Simulation summary

hydroxylated HfO₂ (monoclinic) (-111), 2.3 terminal + 2.3 bridging OH/nm^2, reaction O-H* + Ta(NtBu)(NEt2)3 → O-Ta(NtBu)(NEt2)2* + HNEt2 (first ligand exchange), 1.31 nm² simulation cell
functional: RPBE//r2SCAN+rVV10
remark: r2SCAN+rVV10 missed its lab check on barriers; the path ends above the lowest product, and the step's own rise may be far lower
energetic span of the reaction path, desorption included (largest rise from any state to a later one): 1.64 eV

gaseous Ti(SiH3)4, name: tetrakis(silyl)titanium
functional: binary-encounter-Bethe (BEB) theory on G0W0 levels//ωB97X-D3(BJ)
remark: not checked against measurements
maximum total electron-impact ionization cross section: 23.9 Å²
position of the maximum in the electron ionisation cross-section: 58 eV

vacant O site near the interface of SiO₂ on both polar faces of GaN, 1.4 Å deep in a-SiO₂ on N-face GaN (000-1), interface 2
functional: r2SCAN meta-GGA
remark: one site in one model; includes a wider rearrangement of the stack; the same calculation in HSE06 missed its lab check
trap energy E_T − E_V for the +2/0 transition, with respect to the GaN valence band: 1.90 eV

Lu-doped antipolar orthorhombic Pbca HfO₂ with 6.25% Lu on the cation sites and 1.56% charge-compensating O vacancies on the O sites, ε_xx = ε_yy = 0% referred to the polar phase's (001) plane, this phase's own lowest-energy orientation, one SQS realization, Hf₃₀Lu₂O₆₃
functional: DFT-LDA
remark: not checked against measurements
energy relative to the polar orthorhombic Pca2_1 film: -12.9 meV per formula unit

AlHCl₂ on the Al-terminated (100) surface of NiAl
functional: detailed balance with unit sticking on RPBE//rev-vdW-DF2
remark: the same calculation in rev-vdW-DF2 missed its lab check on binding energies
base-10 logarithm of the desorption rate constant in s⁻¹ at 200 °C: -1.3
base-10 logarithm of the desorption rate constant in s⁻¹ at 300 °C: 1.9
base-10 logarithm of the desorption rate constant in s⁻¹ at 400 °C: 4.0

ditungsten nitride (I4₁/amd), Fe replacing W (Fe_W)
functional: r2SCAN meta-GGA
Bader charge on Fe: 0.43 e
Fe magnetic moment: 2.78 μB
V_rel: 0.7 Å^3
d_min(Fe-N): 2.14 angstrom
d_min(Fe-W): 2.60 angstrom

nickel monosilicide (Pnma), substitutional O (O_Ni) in the off-centre configuration
functional: RPBE
remark: not checked against measurements
formation energy relative to the most stable O site in the extreme Ni-rich limit, where a native defect has zero formation energy: 0.43 eV

amorphous Ga-Zn-O with Ga:Zn = 1:5, O atom (bonded to 4 Zn; 2.82 Å from the defect) at an O vacancy (charge +2; the missing O was bonded to 4 Zn; nearest metals Zn at 1.6 Å, Zn at 1.9 Å, Zn at 2.2 Å, Zn at 2.5 Å and Zn at 3.1 Å)
functional: r2SCAN meta-GGA
remark: not checked against measurements; a learned potential made the glass; includes a lasting rearrangement of the glass; without the cell's charged background, about 0.2 eV higher per unit of positive charge; with the core hole its sign may differ
initial-state chemical shift of the O 1s binding energy from its mean in the defect-free film: 0.39 eV
O 1s binding energy shift in the initial-state approximation, relative to the same atom without the defect: 0.19 eV

amorphous Ga-Zn-O with Ga:Zn = 5:1, O atom (bonded to 2 Ga and 1 Zn; 3.10 Å from the defect) at an O vacancy (charge +2; the missing O was bonded to 2 Ga and 2 Zn; nearest metals Ga at 2.2 Å, Ga at 2.4 Å, Zn at 2.5 Å, Zn at 2.8 Å and Ga at 3.4 Å)
functional: r2SCAN meta-GGA
remark: not checked against measurements; a learned potential made the glass; without the cell's charged background, about 0.2 eV higher per unit of positive charge; with the core hole its sign may differ
initial-state chemical shift of the O 1s binding energy from its mean in the defect-free film: 0.22 eV
O 1s binding energy shift in the initial-state approximation, relative to the same atom without the defect: 0.32 eV

Mo(110)-(2×1) with 0.5 ML of O in threefold hollow sites, Cl atom (bonded to W; Cl-W 2.27 Å; one of 2 alike) of intact adsorbed WCl5, θ = 0.89 nm⁻²
functional: r2SCAN ΔSCF on r2SCAN+rVV10 geometries
remark: not checked against measurements; partly dissociated, with a bond stretched by over 18%; at best metastable, as a reacted form is lower
Cl 2p3/2 BE shift, initial-state part (adsorbate-free surface WF added, reference: Cl bonded to H in gas-phase HCl): -0.28 eV

a free-standing (001) film of 6 cation layers cut from monoclinic (P21/c) ZrO2, 2×1 cell, bare, doped with 1 Ta for Zr and 1 N for O per 54 Å² cell, dopants in the middle layers
functional: LDA on r2SCAN+rVV10 geometries
remark: not checked against measurements
ΔE_sol for host + monoclinic TaON → doped host + monoclinic ZrO₂: 0.603 eV per Ta
absolute change on doping in the vacuum-level difference between the two faces: 0.16 eV

fluorinated monoclinic ZrO2(001), with 7.5 bridging F per nm², C atom (in C3H9Si; bonded to 3 H and Si; C-Si 1.87 Å) of reacted SiMe3Cl (split into C3H9Si (on O) and Cl (on Zr)), coverage 0.93 per nm²
functional: PBEsol ΔSCF on r2SCAN+rVV10 geometries
remark: not checked against measurements; other products may be lower
C 1s XPS chemical shift vs. C bonded to 3 H and one Si in gas-phase TMCS: -0.66 eV

alpha-Al2O3 (R-3c), F on O's site next to Hf on Al's site, charge -1, spin 1/2, about C1 symmetry, nucleus: F with 1 Al at 1.76 Å and 1 Hf at 2.11 Å, part of the defect, 2.11 Å from the atom with the most spin
functional: PBEsol on HSE06 geometries
remark: in a test radical the isotropic part was over 25% off the all-electron value
isotropic part of the fluorine-19 hyperfine coupling: 35.0 MHz
axial component b of the fluorine-19 hyperfine interaction (A∥ = a_iso + 2b): 68.2 MHz

Ge(111) with a full monolayer of H in on-top sites, gain peak (mostly the Ge-H stretch of GeH bonded to three Ge) in the infrared difference spectrum (after less before, reacting groups only, field normal to the surface, 20 cm-1 line width) of the step Ge-H* + Hf(NMe2)4 → Ge-Hf(NMe2)3* + HNMe2, slab model with a cell area of 1.2 nm²
functional: r2SCAN+rVV10
remark: not checked against measurements; the product may have lower forms
IR intensity gain per cell, expressed as a single line of equal peak height: 65 km/mol

an N vacancy near the interface of Si3N4 on the polar faces of Al0.25Ga0.75N, 1.4 Å into the Al0.25Ga0.75N from interface 1, the metal face, (0001), of Al0.25Ga0.75N against Si3N4, at a site bonded to 4 Ga
functional: r2SCAN meta-GGA
remark: one site in one model; a metastable level in HSE06; the same calculation in HSE06 missed its lab check
trap energy E_T − E_V for the +3/+2 transition, with respect to the Al₀.₂₅Ga₀.₇₅N valence band: 0.14 eV
trap energy E_T − E_V for the +2/+1 transition, with respect to the Al₀.₂₅Ga₀.₇₅N valence band: 0.04 eV

Zn₂SnO₄ (P₄₁₂₂) with Hf at 1.5×10²¹ cm⁻³ on 12.5% of Sn sites, periodic dopants in charge state q = 0, undoped lattice parameters from r2SCAN, w/o SOC
functional: r2SCAN meta-GGA
remark: not checked against measurements
electron–dopant scattering potential (rms matrix element × cell volume) for states 0.81 Å⁻¹ apart and 1.69 eV from the band edge: 43 eV Å³

gallium(II) sulfide (P6₃/mmc), β-GaS prototype, stretched along [0001] with all other strains free to relax
functional: r2SCAN+rVV10
relative change in volume ΔV/V_0 under 1% tensile strain: 0.9 %
relative change in volume ΔV/V_0 under 1.75% tensile strain: 1.6 %
relative change in volume ΔV/V_0 under 2.5% tensile strain: 2.3 %
relative change in volume ΔV/V_0 under 3.8% tensile strain: 3.4 %

amorphous In-Ga-Zn oxide (In:Ga:Zn = 1:1:2), Ga atom (bonded to 4 O; 3.52 Å from the defect) at an O vacancy holding one H (charge +1; as H on metal; the missing O was bonded to 1 Ga and 2 Zn; nearest metals Ga at 1.9 Å, Zn at 1.9 Å, Zn at 2.5 Å, Ga at 3.3 Å and Zn at 3.4 Å)
functional: r2SCAN meta-GGA
remark: not checked against measurements; a learned potential made the glass; without the cell's charged background, about 0.2 eV higher per unit of positive charge; with the core hole its sign may differ
initial-state chemical shift of the Ga 1s binding energy from its mean in the defect-free film: -0.04 eV
Ga 1s binding energy shift in the initial-state approximation, relative to the same atom without the defect: 0.17 eV

2H-tungsten disulfide (P6₃/mmc), Cl-H pair (Cl_S–Hᵢ), 2H polytype, at the measured lattice, charge 0, Cs symmetry, local vibrational mode: the 2nd highest of 6, a bend or wag of H across its bonds to W and Cl
functional: HSE06 hybrid DFT
harmonic wavenumber: 795 1/cm

surface reaction NbF₅_ad → NbF₄_ad + F_ad on Si-terminated NbSi₂(10-12) in the presence of 9.8 coadsorbed H per nm², periodic surface cell of 1.53 square nanometres
functional: RPBE//rev-vdW-DF2
remark: the layer rearranges into a higher form than its reference, and a lower one may exist
saddle-point energy with respect to the gaseous reactant: 1.16 eV

monolayer of MoS₂ to which 1.4 H per nm² have been added, recoil ejection of SH from the surface, entire SH fragment knocked perpendicularly away from the surface, initially held by 3 S–Mo bonds with its S atom 1.06 Å lower than the highest atom, lateral cell area 1.40 nm², 0 K
functional: r2SCAN molecular dynamics
remark: not checked against measurements
kinetic energy left in the outward centre-of-mass motion of SH once free of the surface, estimated for a recoil of 3.371 eV: 0.01 eV
kinetic energy left in the outward centre-of-mass motion of SH once free of the surface, estimated for a recoil of 4.52 eV: 1.35 eV

copper (Fm-3m), (100) cleavage through a layer of substitutional Si on Cu sites, 3.92 Si atoms/nm² (1 per 4 primitive surface cells), charge-neutral supercell, cleaved between atomic layers 1.79 Å apart
functional: r2SCAN meta-GGA
remark: not checked against measurements
W_sep(with Si) − W_sep(pure) per Si atom for rigid cleavage: -0.26 eV
maximum traction under rigid separation: 23.0 GPa
relative change in cohesive strength (peak traction) vs. the pure crystal: -2.2 %

clean (110) surface of tungsten, C atom (bonded to H and 2 C, and to W of the surface; C-C 1.50 to 1.52 Å, C-surface W 2.24 Å; one of 2 alike) of intact adsorbed RuCp2, θ = 0.88 nm⁻²
functional: r2SCAN on r2SCAN+rVV10 geometries
remark: partly dissociated, with a bond stretched by over 18%
ground-state QTAIM charge of C: -0.29 e
Bader charge on core-ionised C, counting the hole's positive charge: -1.15 e
increase in the adsorbate's Bader electron population with the core hole (an overestimate of the charge transfer): 0.89
range (max − min) of C 1s shifts over like atoms in the initial-state approximation: 0.05 eV

clean GaAs(110) surface, O atom (bonded to Ru, and to As and Ga of the surface) of intact adsorbed RuO4, θ = 0.74 nm⁻²
functional: r2SCAN ΔSCF on r2SCAN+rVV10 geometries
remark: not checked against measurements; partly dissociated, with a bond stretched by over 18%; a bond of the surface opens
initial-state contribution to the O 1s core-level shift relative to O bonded to Ru in gas-phase RuO₄: -1.13 eV